{"compound": "AuGaS₂", "space_group": "R3̄m", "system": "nitrogen-on-sulfur substitution, 1 of 14 replaced", "method": "r²SCAN+rVV10", "substitution energy [eV]": 2.5}
{"compound": "Au2InSn3", "space_group": "P-6m2", "system": "Zn substituting for Sn (site 4 of 4), 1 in 18", "method": "HSE06", "remark": "doubtful: it includes the strain energy of another functional's geometry", "substitution energy [eV]": 0.2}
{"compound": "L12 TaRh3", "space_group": "Pm-3m", "system": "Re substituting for Ta, 1 in 8", "method": "PET-OMat-S (machine-learned potential)", "substitution energy [eV]": 2.3}
{"compound": "Nb2Zn3Ga", "space_group": "R-3m", "system": "Sc substituting for Nb, 1 in 8", "method": "MS1", "remark": "doubtful: it includes the strain energy of another functional's geometry", "substitution energy [eV]": -0.1}
{"compound": "AlB₆N₇", "space_group": "C2", "system": "gallium-on-boron substitution (site 3 of 3), 1 of 24 replaced", "method": "r2SCAN", "substitution energy [eV]": 3.2}
{"compound": "1T-TiTe2", "space_group": "P-3m1", "system": "Ge substituting for Te, 1 in 18", "method": "LDA", "remark": "doubtful: it includes the strain energy of another functional's geometry", "substitution energy [eV]": 1.8}
{"compound": "InAlPSb", "space_group": "Pmc2₁", "system": "germanium-on-antimony substitution, 1 of 8 replaced", "method": "PET-MAD-S 1.6 (machine-learned potential)", "substitution energy [eV]": 0.6}
{"compound": "Pd6Ge2As", "space_group": "P31m", "system": "Pb substituting for Ge, 1 in 12", "method": "r²SCAN+rVV10", "remark": "doubtful: it includes the strain energy of another functional's geometry", "substitution energy [eV]": 0.8}
{"compound": "Ni₃ZnAl₂", "space_group": "P4/mmm", "system": "copper-on-aluminum substitution, 1 of 8 replaced", "method": "GAM", "substitution energy [eV]": 1.2}
{"compound": "La₃Rh₂In₃", "space_group": "P31m", "system": "cadmium-on-indium substitution, 1 of 9 replaced", "method": "r²SCAN+D3(BJ)-ATM+SOC", "remark": "doubtful: it includes the strain energy of another functional's geometry", "substitution energy [eV]": 0.4}
{"compound": "YRh₄Ga₆", "space_group": "P6̄m2", "system": "cobalt-on-rhodium substitution (10-fold site), 1 of 12 replaced", "method": "PBEsol", "substitution energy [eV]": 0.9}
{"compound": "Ag₃PS₄", "space_group": "Pmn2₁", "system": "zirconium-on-silver substitution (site 1 of 2), 1 of 12 replaced", "method": "HSE06", "substitution energy [eV]": -0.8}
{"compound": "CdZnTe₂", "space_group": "P3m1", "system": "mercury-on-zinc substitution, 1 of 9 replaced", "method": "LDA", "remark": "doubtful: it includes the strain energy of another functional's geometry", "substitution energy [eV]": 0.5}
{"compound": "Sn₅Te₆", "space_group": "C2/m", "system": "selenium-on-tellurium substitution (site 1 of 2), 1 of 18 replaced", "method": "MACE-MPA-0 (machine-learned potential)", "substitution energy [eV]": -0.2}
{"compound": "Zn5S2Te3", "space_group": "I-4m2", "system": "Ga substituting for Zn (next to 4 S), 1 in 15", "method": "SevenNet-l3i5 (machine-learned potential)", "substitution energy [eV]": 0.5}
{"compound": "ScZrRuCo", "space_group": "F-43m", "system": "Pd substituting for Co, 1 in 8", "method": "BEEF-vdW", "remark": "doubtful: it includes the strain energy of another functional's geometry", "substitution energy [eV]": -0.9}